Simulation summary

| crystal | symmetry | system | functional | result |
|---|---|---|---|---|
| Sc6MnTeSe | P-62m, No. 189 | - | MACE-MPA-0 (machine-learned potential) | G_H 30.79 GPa; VRH Young's modulus 78.96 GPa; elastic stiffness constant C11 94.45 GPa; elastic stiffness constant C12 46.07 GPa; elastic stiffness constant C13 41.85 GPa; elastic stiffness constant C33 95.12 GPa |
| strontium gold oxide (SrAuO2) | R-3m, No. 166 | - | MACE-MPA-0 (machine-learned potential) | G_H 17.41 GPa; VRH Young's modulus 46.96 GPa; elastic stiffness constant C11 74.83 GPa; elastic stiffness constant C12 30.44 GPa; elastic stiffness constant C13 37.08 GPa; elastic stiffness constant C33 121.1 GPa |
| hafnium nickel antimonide (HfNi6Sb) | P4/mmm, No. 123 | - | SevenNet-l3i5 (machine-learned potential) | G_H 61.31 GPa; VRH Young's modulus 166.0 GPa; elastic stiffness constant C11 254.6 GPa; elastic stiffness constant C12 149.3 GPa; elastic stiffness constant C13 162.3 GPa; elastic stiffness constant C33 246.4 GPa |
| ZrAuAl | Imma | - | EAM (force field) | G_H 25.93 GPa; VRH Young's modulus 72.71 GPa; Hill-averaged Poisson ratio 0.402; longitudinal acoustic velocity (polycrystalline average) 4.184 km/s; transverse sound velocity v_t of the polycrystalline aggregate 1.693 km/s; θ_D from elastic constants 212.8 K |
| TiGeO4 | I41/amd, No. 141 | on the lattice of ZrGeO4 | rigid-ion Morse (force field) | G_H 71.88 GPa; VRH Young's modulus 185.2 GPa; elastic stiffness constant C11 249.9 GPa; elastic stiffness constant C12 125.5 GPa; elastic stiffness constant C13 83.37 GPa; elastic stiffness constant C33 232.9 GPa |
| CdSnSTe | P2/m | - | PET-OMAD-S (machine-learned potential) | G_H 27.43 GPa; VRH Young's modulus 70.33 GPa; Hill-averaged Poisson ratio 0.282; longitudinal acoustic velocity (polycrystalline average) 3.731 km/s; transverse sound velocity v_t of the polycrystalline aggregate 2.055 km/s; θ_D from elastic constants 233.3 K |
| Ta3Pt2 | I4/mmm | - | MACE-MPA-0 (machine-learned potential) | G_H 80.89 GPa; VRH Young's modulus 213.5 GPa; elastic stiffness constant C11 271.5 GPa; elastic stiffness constant C12 188.2 GPa; elastic stiffness constant C13 142.5 GPa; elastic stiffness constant C33 289.6 GPa |
| magnesium yttrium rhodium silicide (MgYRh2Si2) | P-3m1, No. 164 | - | MACE-MPA-0 (machine-learned potential) | G_H 60.50 GPa; VRH Young's modulus 154.2 GPa; elastic stiffness constant C11 223.7 GPa; elastic stiffness constant C12 87.34 GPa; elastic stiffness constant C13 60.35 GPa; elastic stiffness constant C33 176.3 GPa |
| IrCr2AsO8 | Cmmm, No. 65 | - | MACE-MPA-0 (machine-learned potential) | G_H 89.97 GPa; VRH Young's modulus 236.0 GPa; Hill-averaged Poisson ratio 0.311; longitudinal acoustic velocity (polycrystalline average) 7.033 km/s; transverse sound velocity v_t of the polycrystalline aggregate 3.680 km/s; θ_D from elastic constants 561.5 K |
| LiGaSTe | Cc, No. 9 | - | PET-MAD-S 1.6 (machine-learned potential) | G_H 18.87 GPa; VRH Young's modulus 48.28 GPa; Hill-averaged Poisson ratio 0.280; longitudinal acoustic velocity (polycrystalline average) 3.933 km/s; transverse sound velocity v_t of the polycrystalline aggregate 2.175 km/s; θ_D from elastic constants 248.1 K |
| Mo2Ir3Co3 | P-6m2 | - | PET-OMat-S (machine-learned potential) | G_H 144.9 GPa; VRH Young's modulus 369.2 GPa; elastic stiffness constant C11 485.8 GPa; elastic stiffness constant C12 177.4 GPa; elastic stiffness constant C13 157.3 GPa; elastic stiffness constant C33 491.2 GPa |
| magnesium tin telluride (Mg2SnTe3) | P-3m1, No. 164 | - | MACE-MPA-0 (machine-learned potential) | G_H 23.54 GPa; VRH Young's modulus 59.07 GPa; elastic stiffness constant C11 67.81 GPa; elastic stiffness constant C12 24.15 GPa; elastic stiffness constant C13 26.96 GPa; elastic stiffness constant C33 69.44 GPa |
| CdHgSTe | P3m1, No. 156 | - | PET-MAD-S 1.6 (machine-learned potential) | G_H 12.98 GPa; VRH Young's modulus 35.61 GPa; elastic stiffness constant C11 64.35 GPa; elastic stiffness constant C12 39.45 GPa; elastic stiffness constant C13 32.67 GPa; elastic stiffness constant C33 77.91 GPa |
| Hg6Zn4Se2TeS7 | Pm, No. 6 | - | Stillinger-Weber (force field) | G_H 23.65 GPa; VRH Young's modulus 63.93 GPa; Hill-averaged Poisson ratio 0.351; longitudinal acoustic velocity (polycrystalline average) 3.897 km/s; transverse sound velocity v_t of the polycrystalline aggregate 1.865 km/s; θ_D from elastic constants 216.1 K |
| SrWO4 | I41/amd | - | r2SCAN | G_H 23.76 GPa; VRH Young's modulus 63.93 GPa; elastic stiffness constant C11 134.2 GPa; elastic stiffness constant C12 25.18 GPa; elastic stiffness constant C13 38.86 GPa |
| NbWRu2Ni4Si10 | C2, No. 5 | - | MACE-MPA-0 (machine-learned potential) | G_H 45.20 GPa; VRH Young's modulus 124.3 GPa; Hill-averaged Poisson ratio 0.375; longitudinal acoustic velocity (polycrystalline average) 5.992 km/s; transverse sound velocity v_t of the polycrystalline aggregate 2.676 km/s; θ_D from elastic constants 368.3 K |